Compound & Symmetry & System & Method & Remark & Result & observed \\
\hline
TiVPtS6 & Cm, #8 & - & r²SCAN+D3(BJ) & - & formation energy -1.01 eV/atom & - \\
Zr4MoN3 & P63/mmc, #194 & - & MACE-MPA-0 (machine-learned potential) & without LO-TO splitting & highest zone-center phonon frequency 452 cm-1 & - \\
Ni2Co7 & Immm & - & N12 & - & calculated band gap 0.00 eV & - \\
Cr2RhCu & P4/mmm, #123 & - & DFT (r2SCAN) & - & net magnetic moment 0.00 μB/atom & - \\
CdCrSi4O10 & P4/ncc, #130 & constrained to the MgCrSi4O10 lattice & vdW-DF-cx & - & net magnetic moment 0.25 μB/atom & - \\
Sc2S2Te & Immm, #71 & - & hybrid DFT (HSE06) & - & volume 25.1 Å³/atom & - \\
RePtSe2Te2 & P-3m1, #164 & - & LDA (VWN) & - & net magnetic moment 0.17 μB/atom & - \\
In3BAs4 & Imm2 & - & DFT-PBEsol & - & formation energy 0.25 eV/atom & - \\
SrNiCuAu & Pm, #6 & +1% equibiaxial strain in (100) & DFT-PBEsol & - & calculated band gap 0.00 eV & - \\
MoWIr6Ge8 & R3, #146 & - & hybrid DFT (HSE06) & - & density of states within about 0.4 eV of the Fermi level 0.323 states/eV per atom & - \\
In3Ga5As8 & R3m, #160 & R3m-ordered, unlike-pair fraction 25% & DFT (r2SCAN) & - & energy relative to the R3m order with 38% unlike pairs -0.541 meV/atom & - \\
RuAg6Pd2 & Immm, #71 & constrained to the RuPd2Pt6 lattice & GAM & doubtful & density of states within about 0.2 eV of the Fermi level 0.736 states/eV per atom; largest spin moment on one atom 1.789 μB & - \\
CaZnO2 & Pmmn, #59 & - & HSEsol & - & calculated band gap 3.93 eV & - \\
BaAl2ZrO6 & R32, #155 & constrained to the BaAl2TiO6 lattice & B3PW91 & - & calculated band gap 4.83 eV & - \\
Zn7Cu & Fmmm, #69 & -3% equibiaxial strain in (010) & r²SCAN+D3(BJ) & doubtful: the k-mesh, or the interpolation on it, may be too coarse & density of states within about 0.2 eV of the Fermi level 0.272 states/eV per atom & - \\
In3Se4 & R-3m & at 1 GPa & r²SCAN+D3(BJ) & - & volume 24.6 Å³/atom & - \\
Nb3WCo8Al4 & Pm-3m, #221 & - & MACE-MPA-0 (machine-learned potential) & - & bulk modulus 217 GPa & - \\
L12 Ni3Fe & - & +3% equibiaxial strain in (111) & DFT-PBEsol & - & density of states within about 0.2 eV of the Fermi level 0.744 states/eV per atom; mean Fermi velocity 3.110 10⁵ m/s; spin polarisation near the Fermi level -59.44 %; largest spin moment on one atom 2.880 μB; energy relative to the unstrained cell 25.36 meV/atom; mean in-plane stress, positive in tension 11.87 GPa & unstrained Ni3Fe (Cu3Au type, Pm-3m): ordered moment 2.97 μB (for Fe, ordered, neutron diffraction) \\
C14H24Ge2 & C2/m, #12 & - & r²SCAN+D3(BJ) & doubtful: two programs disagree under rVV10 & mean electron effective mass 2.30 m_e & - \\
Ge2TiCl7F & Cm, #8 & - & rev-vdW-DF2 & doubtful & hole mass (harmonic mean over directions) 1.391 m_e & - \\
CaIn2SiO6 & Cc, #9 & - & r²SCAN0 & - & calculated smallest direct gap 4.858 eV & - \\
Ti3WAl2 & P4/mmm, #123 & - & DFT-PBEsol & - & volume 15.8 Å³/atom & - \\
NaAlSiO4 & I-4 & I-4 order with 33% unlike pairs & DFT (r2SCAN) & - & energy relative to the I-4 order with 100% unlike pairs 92.61 meV/atom & - \\
GaS (gallium(II) sulfide) & R-3m, #166 & [11-20] axis strained uniaxially by +2.4% & TASK & - & hole mass (harmonic mean over directions) 0.594 m_e & - \\